Simulation summary

Crystal, System, Method, Remark, Zero-point energy correction to the reaction energy from the separated reactants to the product [eV]
otherwise H-terminated Si(110), "reaction Ge2H6(g) → Ge2H5* + H* (dissociative adsorption) at two bonded surface atoms (bare Si and bare Si), lateral cell area of 1.25 nm²", r2SCAN+rVV10, other bonds change too; the product isn't quite the equation's, 0.01